[r2SCAN+rVV10] polar orthorhombic (Pca21) Hf0.5Zr0.5O2 with Mg on 3.12% of the cation sites and compensating vacancies on 1.56% of the O sites, biaxially strained (+2%) (001) film, single Zr16Hf15MgO63 SQS, coherent polarization reversal, O-crossing path through Pbcm (cation planes traversed) (remark: not checked against measurements): activation barrier for ferroelectric switching = 150.1 meV per formula unit, energy difference between the reversed and initial states at fixed dopant positions = 0.7 meV per formula unit, half of the polarisation reversal 2P_s along the c-axis = 69.3 μC/cm²
[r2SCAN meta-GGA] Pca2₁ HfO2 with La on 6.25% and W on 3.12% of the cation sites, no applied stress, one quasirandom Hf29La2WO64 supercell, lowest-energy route found for polarity inversion of 32 f.u., path unconstrained (remark: not checked against measurements): activation barrier for ferroelectric switching = 37.5 meV per formula unit
[r2SCAN+rVV10] Hf0.5Zr0.5O2:Ti (Pca2₁, Ti on 6.25% of cation sites), biaxially strained (+1%) (001) film, single Hf15Zr15Ti2O64 SQS, coherent polarization reversal, O-crossing path through Pbcm (cation planes traversed) (remark: not checked against measurements): activation barrier for ferroelectric switching = 144.0 meV per formula unit, energy difference between the reversed and initial states at fixed dopant positions = 0.6 meV per formula unit, half of the polarisation reversal 2P_s along the c-axis = 71.2 μC/cm²
[HSE06 on r2SCAN+rVV10 geometries] polar orthorhombic (Pca21) Hf0.5Zr0.5O2 with Sc on 6.25% of the cation sites and compensating vacancies on 1.56% of the O sites, biaxially strained (+3%) (001) film, single Hf15Zr15Sc2O63 SQS, coherent polarization reversal, O-crossing path through Pbcm (cation planes traversed) (remark: not checked against measurements): activation barrier for ferroelectric switching = 196.9 meV per formula unit